Simulation summary

Task: estimate the HSE06 ΔSCF on r2SCAN geometries result for an In atom (with a share of the trapped electrons; neighbours O at 2.13, 2.18, 2.26 and 2.29 Å; nearest metal In at 3.02 Å; 2.2 Å from the defect) at an O vacancy holding one H (charge -1; as H on metal; the missing O was bonded to 3 In and 1 Zn; nearest metals In at 2.2 Å, In at 2.2 Å, Zn at 2.3 Å, In at 2.3 Å and In at 3.1 Å) in amorphous In-Zn oxide (In:Zn = 1:2) (remark: not checked against measurements; a learned potential made the glass; it may ionize in a larger cell; metals trap two of the electrons, and in HSE06 such forms are almost never as stable as charge +1; without the cell's charged background, about 0.2 eV higher per unit of positive charge).
Answer: core-level In 3d binding-energy shift (relative to its element's mean in the defect-free film) -0.86 eV

Q: What does r2SCAN+rVV10//rev-vdW-DF2 give for Cu(dmap)2* → Cu(CH3N(CH3)CH2C(CH3)O)(dmap)* + H* on the Al-terminated θ-CuAl2(001) slab precovered with 2.7 adsorbed C2H5 per nm² (1.83 nm² cell, dmap: 1-dimethylamino-2-propoxide) (remark: the same calculation in rev-vdW-DF2 missed its lab check on clean surfaces' barriers; further bonds break past the saddle)?
A: The energy of the transition state relative to the gas-phase reactant is -3.17 eV.

Q: What does hybrid DFT (HSE06) give for interstitial Si near the interface of SiO2 on Si(001) (model 3) (at a depth of 0.2 Å in amorphous SiO2 from interface 1, first shell of 2 O + 2 Si for defect charge +2 and 1 O + 2 Si for 0) (remark: one site in one model; one charge is only metastable; the defect moves or rebonds away from this site; its depth differs with its charge; this method missed its lab check; includes rebonding)?
A: The mass-weighted displacement ΔQ between the charge states (+2/+1) is 18.7 amu^½ Å.

Q: What does DFT (r2SCAN) give for a Ga atom (bonded to 5 O; 2.38 Å from the defect) at interstitial H (charge -1; as a hydroxyl; nearest metals Ga at 2.4 Å, Ga at 2.4 Å, Ga at 2.5 Å, Ga at 3.0 Å and Ga at 3.2 Å) in amorphous Ga2O3 (remark: not checked against measurements; a learned potential made the glass; metals trap two of the electrons; without the cell's charged background, about 0.2 eV higher per unit of positive charge; with the core hole its sign may differ)?
A: The initial-state Ga 1s binding-energy shift (relative to its element's mean in the defect-free film) is 0.06 eV and the initial-state Ga 1s binding-energy shift (relative to the same atom without the defect) is 0.27 eV.

Q: What does r2SCAN+rVV10 give for β-Si3N4(10-10) bearing 4.5 NH2 and 4.5 NH per nm², following the adsorption of 0.8 HF per nm² (1.32 nm² slab cell)?
A: The mean Bader charge before the modification (surface N bonded to 1 H of the added atoms) is -1.57 e and the mean Bader charge after the modification (surface N bonded to 1 H of the added atoms) is -1.12 e.

Q: What does B3LYP-D4/C-PCM with 12 explicit outer waters give for aqueous [Ca(H2SiO4)(H2O)6] (capped octahedral, singlet, ligand bound by 1 O, protonated at O ×2; ligand, in any protonation state: silicate)?
A: The mean bond length from Ca to the ligand's O is 2.316 Å, the mean bond length from Ca to water is 2.480 Å, the number of hydrogen bonds donated to the outer waters is 11 and the number of hydrogen bonds accepted from the outer waters is 8.

Q: What does r2SCAN+rVV10 give for an antiparallel bilayer of H-WTe2 on GaS in AbbA CbC stacking (sites lettered from the bottom, anions in capitals, strained to a common lattice) (remark: not checked against measurements)?
A: The energy relative to AbbA BaB stacking is 15.34 meV per unit cell, the interlayer spacing between the facing atomic planes is 3.466 Å, the electrostatic potential step (vacuum above minus below) is -22.7 mV, the interlayer shear mode of rigid layers is 11.6 cm-1, the interlayer breathing mode of rigid layers is 24.0 cm-1 and the electron transfer from the lower layer to the upper is 0.02 ×10¹² cm⁻².

Task: estimate the DD-PBE0 on HSE06 geometries result for Mg on the Ga site complexed with Cd on the Ga site (Mg_Ga–Cd_Ga) in zinc-blende GaP (charge -1, spin 1/2, about Cs symmetry, nucleus: P with 2 Ga at 2.30 to 2.31 Å, 1 Mg at 2.49 Å and 1 Cd at 2.52 Å, with the most spin).
Answer: net spin on the atom (in its Voronoi cell) 0.281 electrons

Task: estimate the LAK on r2SCAN geometries result for an O atom (bonded to 2 In and 2 Ga at 1.94 to 2.37 Å) in a-InGaZnO (In:Ga:Zn = 3:2:1) (defect-free, melt-quenched sample 3) (remark: such values missed their lab check; a learned potential made the glass).
Answer: quadrupole coupling C_Q of ¹⁷O -3.07 MHz

Task: estimate the PBEsol on HSE06 geometries result for interstitial H (charge -1; 0.6 Å into the amorphous SiO2 from the SiO2/HfO2 interface nearest the channel's lower face; nearest its centre are H at 0.0 Å, Hf at 2.0 Å and O at 2.2 Å) in a stack of HfO2/SiO2 on Si(110) (remark: atoms' shifts narrowly missed their lab check; one small model of the interface).
Answer: initial-state O 1s binding-energy shift caused by the defect (one atom 2.8 Å from the defect's centre) -0.55 eV, initial-state O 1s binding-energy shift caused by the defect (one atom 2.9 Å from the defect's centre) -0.48 eV, initial-state O 1s binding-energy shift caused by the defect (mean over 2 atoms 3.1 Å from the defect's centre) -0.27 eV, initial-state O 1s binding-energy shift caused by the defect (one atom 3.2 Å from the defect's centre, the lower in value of 2 sorts there) -0.37 eV, initial-state O 1s binding-energy shift caused by the defect (one atom 3.2 Å from the defect's centre, the higher in value of 2 sorts there) -0.27 eV and initial-state Si 2p binding-energy shift caused by the defect (one atom 3.4 Å from the defect's centre) -0.40 eV

Task: estimate the PBEsol on rescaled r2SCAN geometries result for a free-standing 1.9 nm thick (10-10) film of Pt2Al3 [P-3m1] (16 atomic layers, both faces Al-terminated).
Answer: density of states at the Fermi level 0.170 states/(eV atom)

Task: estimate the ωB97M-V//ωB97X-D3(BJ) result for the abstraction reaction IrH(CO)4 + NH2 → Ir(CO)4 + NH3 in the gas phase (remark: this method missed its lab check on activation energies; strong spin-orbit coupling is left out).
Answer: activation enthalpy at 298 K (from separated reactants, doublet path) 1.4 kJ/mol